DFT results

α-cristobalite SiO$_2$(101) with 4.9 single silanols per nm² after addition of 0.6 HCl per nm², recoil ejection of H2O from the surface, kick along the outward normal to the group H2O as a whole, which has no covalent bonds to the surface and whose O lies 0.34 Å below the highest atom, 1.63 nm² cell at 0 K, one trajectory after a recoil of 0.7042 eV; r2SCAN molecular dynamics (remark: may be off, as the trajectory didn't conserve energy well); largest displacement in the slab (as the H2O comes clear): 0.23 Å
a shorted capacitor of polar (Pca21) Hf0.5Zr0.5O2 (111) between Ir(111) electrodes, 6 cation planes thick, ordered alloy, fcc Ir strained to fit the film, abrupt single-domain model, polarization counted from cubic fluorite, polarized from bottom to top, with one O vacancy just under cation plane 6 from the bottom (by its place in the cubic fluorite), on a site that is threefold in the bulk, one per 45 Å², neutral cell, planes counted from the interface that the polarization points away from; r2SCAN+rVV10 (remark: not checked against measurements; the vacancy moved to another sort of site, and these values are for that one); defect-induced band shift relative to the Fermi level in cation plane 1: -0.04 eV; defect-induced band shift relative to the Fermi level in cation plane 2: -0.07 eV; defect-induced band shift relative to the Fermi level in cation plane 3: -0.10 eV; defect-induced band shift relative to the Fermi level in cation plane 4: -0.12 eV; defect-induced band shift relative to the Fermi level in cation plane 5: -0.12 eV; defect-induced band shift relative to the Fermi level in cation plane 6: -0.05 eV
aqueous cleavage of the Si-H bond of Si(OSiH3)2(SiH3)-H (a cluster model of silicon's native oxide) by HF with H3O⁺, 3 further explicit waters, etchant at 1 mol/L, its parts already together, associative path; r2SCAN-D4/SMD//B3LYP-D4 (remark: this method missed its lab check); Gibbs energy barrier at 25 °C (largest rise from the reactants or any minimum reached first): 67.4 kJ/mol; log10 of the Eyring rate per bond in s⁻¹ (25 °C, 1 mol/L of preassociated etchant): 1.0
SiHI$_2$/C54-TiSi$_2$(111) (Si termination, I precoverage 5.9 nm⁻²), 1.36 nm² cell; RPBE//rev-vdW-DF2 (remark: the same calculation in rev-vdW-DF2 missed its lab check on clean surfaces; the surface itself rearranges; the layer rearranges into a higher form than its reference, and a lower one may exist; the layer has a lower arrangement that the search missed); formation energy (against HI(g), SiH4(g) and H2(g)): -0.06 eV; change in adsorption energy from the clean surface (positive if weaker): 1.41 eV
interface-adjacent O vacancy for o-HfO$_2$(100) on a-SiO$_2$, 0.7 Å into the orthorhombic HfO2 from interface 1, at a site bonded to 2 Hf, Fermi level at the VBM of orthorhombic HfO2, against O2 molecules; HISS (remark: one site in one model; not checked against measurements); formation energy (charge +1): 1.30 eV; formation energy (charge 0): 6.90 eV
hafnium oxide [Pca2$_1$, No. 29], aluminum–scandium defect pair (AlHf–ScHf), charge -1, spin 1/2, about C1 symmetry, nucleus: Hf with 7 O at 2.03 to 2.29 Å, 2.29 Å from the atom with the most spin; PBEsol on HSE06 geometries (remark: this charge is never the stable one; the electron may be partly the host's own); net spin on the atom (in its Voronoi cell): -0.005 electrons
uncovered (-111) face of ZrO$_2$ in the monoclinic phase, one impact of a neutral 25 eV Ar atom, incident along the normal, on a line that passes 0.79 Å from O 1.2 Å below the top and 1.61 Å from Zr 1.2 Å below the top, slab at 0 K, depths below the host's highest atom, negative above it; r2SCAN molecular dynamics (remark: one trajectory, not a mean); distance from the projectile to its nearest atom (at 1.2 fs): 3.70 Å; distance from the projectile to its nearest atom (at 7.1 fs): 3.21 Å; distance from the projectile to its nearest atom (at 13 fs): 2.80 Å; distance from the projectile to its nearest atom (at 18.9 fs): 2.32 Å; distance from the projectile to its nearest atom (at 25 fs): 1.84 Å; distance from the projectile to its nearest atom (at 31.7 fs): 1.76 Å
aluminum nitride, lithium–lithium defect pair (LiAl–LiAl), in its lowest form at each charge; HSE (remark: the spin is unsure; not checked against measurements); change in formation energy at a hydrostatic volume change of -1.5% (charge -1, Fermi level at the valence band top): 168 meV; change in formation energy at a hydrostatic volume change of +1.5% (charge -1, Fermi level at the valence band top): -186 meV; change in formation energy at -2% biaxial strain in the (001) plane (charge -1, Fermi level at the valence band top): 346 meV; change in formation energy at +2% biaxial strain in the (001) plane (charge -1, Fermi level at the valence band top): -575 meV; change in formation energy at -1% strain under uniaxial stress along [100] in the most favourable orientation (charge -1, Fermi level at the valence band top): -36 meV; change in formation energy at +1% strain under uniaxial stress along [100] in the most favourable orientation (charge -1, Fermi level at the valence band top): -157 meV
low-density a-InGaZnO$_4$ model with ρ = 5.53 g·cm⁻³, In atom (neighbours O at 2.06, 2.19, 2.24 and 2.32 Å; H at 1.73 Å; nearest metal Zn at 2.94 Å; 1.73 Å from the defect) at an O vacancy with one H 4.3 Å away (charge +1; as H on metal; the missing O was bonded to 3 Ga and 1 Zn; the metals nearest to the vacant site are Ga at 2.1 Å, Zn at 2.2 Å, Ga at 2.4 Å, Ga at 2.5 Å and Ga at 3.1 Å); r2SCAN ΔSCF (remark: not checked against measurements; a learned potential made the glass; the structure isn't a minimum in HSE06; without the cell's charged background, about 0.2 eV higher per unit of positive charge); core-level In 3d binding-energy shift (relative to its element's mean in the defect-free film): 0.22 eV
hafnium nitride [Fm-3m, No. 225], Be solute, rich limits set by the pure elements or spontaneous vacancies, ignoring other compounds; RPBE on r2SCAN geometries (remark: the same calculation in r2SCAN missed its lab check); equilibrium activation energy of diffusion by Hf vacancies, from its most stable site (Hf-rich): 4.29 eV; equilibrium activation energy of diffusion by N vacancies, from its most stable site (Hf-rich): 3.63 eV; equilibrium activation energy of diffusion by Hf vacancies, from its most stable site (N-rich): 2.88 eV; equilibrium activation energy of diffusion by N vacancies, from its most stable site (N-rich): 5.29 eV
amorphous indium gallium oxide with an atomic In:Ga ratio of 2:1, O atom (bonded to 3 In; 3.23 Å from the defect) at two interstitial H from a split H2 (charge 0; as one H on metal and a hydroxyl; the metals nearest to either H are In at 1.7 Å, Ga at 2.5 Å, In at 2.7 Å, In at 2.8 Å and In at 3.0 Å); LAK on r2SCAN geometries (remark: such values missed their lab check; a learned potential made the glass); quadrupole coupling C_Q of ¹⁷O: 4.00 MHz
Si-rich a-SiN:H with 13 at.% H (Si$_{52}$N$_{56}$H$_{16}$ model), reaction Si-Si + H2 → Si-H + H-Si of one molecule with one Si-Si bond, at one 2.6 Å bond picked for a low transition state, with the attacked Si bonded to 2 N and 2 Si, and the leaving Si to 1 N and 3 Si at angles of 109°, 112° and 126° to the bond; r2SCAN+rVV10 (remark: the glass is a bond-switching model); zero-point correction to the energy of the molecule beside the bond before it reacts (relative to the free gas and the empty glass): 0.06 eV; zero-point correction to the reaction energy (from the free gas and the empty glass): 0.20 eV
titanium nitride [Fm-3m, No. 225], unsupported (100) film with a thickness of 1.06 nm, made, 5 atomic layers, with 5.6 H atoms/nm² adsorbed in an ordered layer on the top face; r²SCAN (remark: the adsorbed layer is unstable against desorbing as molecules); relaxed interlayer spacing (layers 1 and 2 from the top): 2.132 Å; relaxed interlayer spacing (layers 2 and 3 from the top): 2.134 Å; relaxed interlayer spacing (layers 3 and 4 from the top): 2.123 Å
Si$_{0.5}$Ge$_{0.5}$(100)-(2×1) with the dangling bond of every dimer atom saturated by one Cl, F atom (bonded to Si of the surface; one of 3 alike) of reacted ClF3 (split into Cl (on Si) and 3 × F (on Si)), coverage 0.82 per nm²; r2SCAN+rVV10 (remark: one random arrangement of the alloy; other products may be lower); bond length F-Si (to the surface): 1.59 Å; height above the adsorbate-free surface's top heavy atom: -0.3 Å
gas-phase protolysis SiH(N(CH3)2)3 + HCl → SiCl(N(CH3)2)3 + H2; ωB97M-V//ωB97X-D3(BJ) (remark: this method missed its lab check on activation energies); activation enthalpy at 298 K (from separated reactants, singlet path): 107.8 kJ/mol
aqueous cleavage of the Si-Si bond of SiF3-SiH2BH3⁻ (a cluster model of boron-doped silicon) by F⁻, 3 further explicit waters, etchant at 1 mol/L, an alternative to the lowest path found, associative path; PBE0-D3(BJ)/SMD//B3LYP-D4 (remark: this method missed its lab check; rough, as a constrained structure stands in for a saddle; continuum solvation is poor at so high a charge); Gibbs energy barrier at 25 °C (largest rise from the reactants or any minimum reached first): 140.4 kJ/mol
amorphous In-Zn oxide (In:Zn = 2:1), In atom (bonded to 6 O; 3.95 Å from the defect) at an O vacancy holding one H (charge +1; as H on metal; the missing O was bonded to 3 In; nearest metals In at 2.1 Å, In at 2.2 Å, In at 2.5 Å, Zn at 3.1 Å and Zn at 3.1 Å); HSE06 on r2SCAN geometries (remark: such values missed their lab check, which had only other elements; a learned potential made the glass; the sign means little, as η is near 1); quadrupole coupling C_Q of ¹¹⁵In: -170 MHz
atomic Mg on a single HfS$_2$ sheet (1T polytype, isolated adatom); r2SCAN+rVV10 (remark: this method missed its lab check on barriers; may depend on the cell and k-mesh); hopping diffusion barrier in the easiest direction: 0.413 eV
single Ta adatom on monolayer MoTe$_2$; GGA-PBEsol (remark: the same calculation in r2SCAN+rVV10 missed its lab check on barriers; a closer site of lower spin may have been missed; the adatom is metastable, as it's lower once it enters or rearranges the surface; it may sink or react before it hops); hopping diffusion barrier in the easiest direction: 0.680 eV
wurtzite ZnO:Ce with 4.17% cation-site substitution and 4.17% of cation sites vacant for charge compensation, stress-free, one quasi-random Zn44Ce2O48 cell, single domain; r2SCAN+rVV10 (remark: this method missed its lab check); piezoelectric constant d33: 11.7 pm/V; piezoelectric constant d31: -6.3 pm/V; piezoelectric constant d15: -15.4 pm/V; piezoelectric constant d33,f of a clamped film (along c): 5.45 pm/V
zinc oxide, osmium replacing zinc (OsZn), charge +1, spin 3/2, about Cs symmetry, nucleus: Os with 5 O at 1.96 to 2.25 Å, part of the defect and with the most spin; DD-PBE0 on HSE06 geometries (remark: the ground state is unsure); net spin on the atom (in its Voronoi cell): 2.193 electrons
tert-butyl anion formation by dissociative electron capture on gas-phase V(tBu)Cl$_3$, with neutral VCl$_3$; r2SCAN-D4//ωB97X-D3(BJ) (remark: not checked against measurements); thermochemical threshold energy at 0 K: 1.96 eV
non-crystalline In–Ga–Zn oxide with [In]:[Ga]:[Zn] = 4:1:1, O atom (bonded to 3 In; 3.95 Å from the defect) at interstitial H (charge -1; as H on metal; nearest metals Zn at 1.7 Å, In at 1.8 Å, Ga at 2.8 Å, In at 3.3 Å and In at 3.4 Å); LAK on r2SCAN geometries (remark: such values missed their lab check; a learned potential made the glass; usually not the lowest form at this charge); quadrupole coupling C_Q of ¹⁷O: 5.48 MHz
gas-phase dissociation Fe(C2Me2)(CO)4 → Fe(C2Me2)(CO)3 + CO, C2Me2: 2-butyne; PBE0-D3(BJ)//ωB97X-D3(BJ) (remark: not checked against measurements); bond dissociation energy at 0 K: 0.76 eV
fluorinated α-Al2O3(0001), with 10.2 F per nm², reaction Al(Me2amd)3* → Al vacancy + Al(Me2amd)3(g) (Me2amd = N,N'-dimethylacetamidinate) at a top Al atom (originally bonded to 3 F and 3 O), in a rebuilt form of the surface, 1.37 nm² cell; r2SCAN+rVV10 (remark: not checked against measurements; a state may be metastable; the surface has many rebuilt forms, and lower ones may exist); desorption energy of the etch product: 5.96 eV
zircon-type ZrSiO$_4$, phosphorus–vacancy defect pair (PSi–VZr), charge 0, spin 1/2, about C1 symmetry, nucleus: Zr with 8 O at 2.12 to 2.28 Å, 4.22 Å from the atom with the most spin; r2SCAN on HSE06 geometries (remark: this charge is never the stable one); quadrupole coupling eQVzz/h of ⁹¹Zr: 13.4 MHz; net spin on the atom (in its Voronoi cell): 0.000 electrons
4H-silicon carbide, arsenic replacing silicon paired with vanadium replacing silicon, 4H polytype, charge +1, spin 1/2, on the hexagonal site of Si and the quasi-cubic site of Si, about Cs symmetry, nucleus: Si with 4 C at 1.87 to 1.90 Å, 3.04 Å from the atom with the most spin; PBEsol on HSE06 geometries; net spin on the atom (in its Voronoi cell): 0.014 electrons
2H-WSe2 (P63/mmc) with Cl on 1% of the Se sites (3.2×10²⁰ cm⁻³), bulk layered crystal, periodic array of neutral dopants, at the undoped r2SCAN+rVV10 lattice, no spin-orbit coupling; TASK on r2SCAN+rVV10 geometries (remark: not checked against measurements); magnetic moment per dopant: 0.38 μB; magnetic moment on Cl: 0.01 μB; magnetic moment on Cl's neighbors: 0.26 μB
single Au atom inserted into an amorphous SiCN:H network with 39 at.% H, charge +3, Fermi level at mid-gap, mean over cells' lowest sites; DD-PBE0 on r2SCAN geometries (remark: not checked against measurements; the glass is a bond-switching model; charge or spin leaves the guest in some cells; this method may prefer other sites); solution energy (against a free Au atom): 4.00 eV
Mn at the Σ5 (001) twist grain boundary in bcc Mo, one solute atom per 0.99 nm²; r²SCAN (remark: only its sign was checked against measurements); Rice-Wang change in the work of separation per solute atom (negative if embrittling) (solute at its most stable site on either fracture surface): -0.73 eV; change in the work of separation per area (solute at its most stable site on either fracture surface): -0.12 J/m²
H loss from cyclo[C(CHCH$_2$)CHCHCHCH]* to the surface, giving cyclo[C(CHCH)CHCHCHCH]* + H*, on Al/Ru-terminated RuAl(110); RPBE//rev-vdW-DF2 (remark: not checked against measurements); reaction energy (each species adsorbed separately): -0.18 eV
non-crystalline In–Ga–Zn oxide with [In]:[Ga]:[Zn] = 1:1:2, hydroxyl's O at an O vacancy holding two H (charge +2); HSE06 ΔSCF on r2SCAN geometries (remark: a learned potential made the glass; some sites include a lasting rearrangement of the glass); scatter (1σ) of the core-level O 1s binding-energy shift (over 8 sites): 0.33 eV